{"formula": "Zr3Al2", "sg": "P42/mnm", "xc": "r2SCAN+rVV10", "shear modulus [GPa]": 70, "Young's modulus [GPa]": 175}